Formula	Symmetry	System	Method	Remark	Energy of formation [eV]
trigonal InGaAlAs3	P3m1	neutral Al vacancy (VAl), 24-atom cell, chemical potentials of the pure elements	rVV10	doubtful: it includes the strain energy of another functional's geometry	2.79
La3Co4Sn13	Pm-3n	neutral Sn vacancy (12-fold site), 40-atom cell, from the pure elements	PBEsol	-	0.22
hexagonal Ba5Al5Pb	P-6m2	neutral interstitial Pb (Pb(i)), 33-atom cell, chemical potentials of the pure elements	PBE+D3(BJ)	doubtful: it includes the strain energy of another functional's geometry	0.70
Pt2Si	I4/mmm	neutral Pt vacancy, 24-atom cell, Si-rich	SevenNet-l3i5 (machine-learned potential)	doubtful	0.02
orthorhombic Ta3WMo2	Amm2	neutral Ta antisite on the Mo site (TaMo) (8-fold site), 24-atom cell, chemical potentials of the pure elements	r²SCAN	-	0.19
trigonal TaMoS2Se2	P3m1	neutral Mo vacancy (VMo), 24-atom cell, chemical potentials of the pure elements	vdW-DF-cx	doubtful: it includes the strain energy of another functional's geometry	5.50
tetragonal ordered Hf0.5Zr0.5O2	P-4m2	neutral O vacancy (VO) (next to 2 Zr), 24-atom cell, chemical potentials of the pure elements	LDA	doubtful: it includes the strain energy of another functional's geometry	6.75
BaSn3	P63/mmc	neutral Ba vacancy, 24-atom cell, Sn-rich	PET-OMat-S (machine-learned potential)	-	0.59
CuPt-ordered In0.5Ga0.5Sb	-	neutral Ga antisite on the Sb site (GaSb) (next to 1 Ga and 3 In), 28-atom cell, chemical potentials of the pure elements	PBE	-	1.16
monoclinic ordered Si0.5Ge0.25Sn0.25	Cm	neutral Si antisite on the Sn site (SiSn) (site 2 of 3), 36-atom cell, chemical potentials of the pure elements	PET-OMAD-S (machine-learned potential)	-	-0.13
orthorhombic ordered MoS0.5Se1.5	Imm2	neutral Mo vacancy (VMo) (next to 2 S and 4 Se), 24-atom cell, chemical potentials of the pure elements	r²SCAN	doubtful: it includes the strain energy of another functional's geometry	6.02
Ge7C	P-43m	neutral C interstitial, 32-atom cell, C-rich	MS2	doubtful: it includes the strain energy of another functional's geometry	2.24
tetragonal ordered InAs0.8Sb0.2	I-4	neutral interstitial As (As(i)), 30-atom cell, chemical potentials of the pure elements	PBE	doubtful	2.17
trigonal WMoCSi	P3m1	neutral Si vacancy (VSi), 36-atom cell, chemical potentials of the pure elements	PET-OMat-S (machine-learned potential)	-	1.69
K2NiF4-type Sr2MnO4	-	neutral Cu interstitial (Cu(i)), 28-atom cell, chemical potentials of the pure elements	PBE	-	3.54
rhombohedral YNbC2	R-3m	neutral Nb antisite on the Y site (NbY), 28-atom cell, chemical potentials of the pure elements	PBE	-	-0.11
chalcopyrite CuGaSe2	I-42d	neutral Se vacancy (VSe), 32-atom cell, chemical potentials of the pure elements	PBEsol	-	2.56
SnZnSeTe	R3m	neutral Te-on-Sn antisite, 28-atom cell, from the pure elements	r2SCAN+rVV10	doubtful: it includes the strain energy of another functional's geometry	1.33
cubic Ga3YN4	P-43m	neutral Ga antisite on the Y site (GaY), 32-atom cell, chemical potentials of the pure elements	PBEsol	-	0.94
orthorhombic Au2PbP2	Cmcm	neutral Au vacancy (VAu) (2-fold site), 30-atom cell, chemical potentials of the pure elements	PET-MAD-S 1.6 (machine-learned potential)	-	0.87
monoclinic WB	C2/c	neutral interstitial B (B(i)), supercell of 32 atoms, under boron-rich conditions	LDA	doubtful	4.51
tetragonal Si	I41/amd	neutral O interstitial (O(i)), +1% biaxial (001) strain, 32-atom supercell, elemental reference states	LDA	doubtful: it includes the strain energy of another functional's geometry	-3.34
orthorhombic PdNiGe2	Pmn21	neutral interstitial Ni (Ni(i)), 32-atom cell, chemical potentials of the pure elements	PBEsol	-	0.23
monoclinic PtPd3SiGe3	Pm	neutral interstitial Ge (Ge(i)), 32-atom cell, chemical potentials of the pure elements	PBE	-	3.06